Calculated properties

Calculations on an ultrathin sheet of AsP3 (space group Cm, no. 8) (1 ML) with HSE06+D3(BJ) yield a theoretical direct gap E_g,dir of 2.670 eV.
With r2SCAN+SOC, we obtain for a (11-20)-oriented surface of ZnFrAs (space group P-6m2, no. 187) (4.2 Å thick film) a theoretical direct gap E_g,dir of 1.458 eV.
Calculations on a (001)-oriented surface of BaCs2I4 (space group C2/m, no. 12) (9.3 Å thick film) with HSE12 yield a theoretical direct gap E_g,dir of 4.777 eV.
With DFT-HSE06, we obtain for the (11-20) surface of CdZn2Se2Te (space group P3m1) (4.2 Å film) a theoretical direct gap E_g,dir of 3.100 eV.
With DFT (LDA), we obtain for a (110)-oriented surface of KO (space group Cmce, no. 64) (9.6 Å thick film) a theoretical direct gap E_g,dir of 1.294 eV.
With WC, we obtain for a (110)-oriented surface of KAt (space group Fm-3m, no. 225) (12.7 Å thick film) a theoretical direct gap E_g,dir of 2.722 eV.
With HSE06@PBE, we obtain for MgBa2SO6 (space group Fm-3m, no. 225) a theoretical direct gap E_g,dir of 3.316 eV.
Calculations on a (010)-oriented surface of Sn2BaCs2S4 (space group C2/m, no. 12) (6.2 Å thick film) with DFT-PBEsol yield a theoretical direct gap E_g,dir of 1.904 eV.